GGA-PBE predicts that In4GaAs2Bi3 (I-4m2) (remark: doubtful) has a density of electronic states g(E) within roughly 0.2 eV on either side of the Fermi level of 0.131 states/eV per atom.
GGA-PBE gives Nb2Se3 (P21/m) (+2.4% uniaxial strain along [100]) a density of electronic states g(E) within roughly 0.2 eV on either side of the Fermi level of 0.478 states/eV per atom, an elastic strain energy of 2.672 meV atom⁻¹ and a uniaxial stress σ (positive in tension) of 1.641 GPa.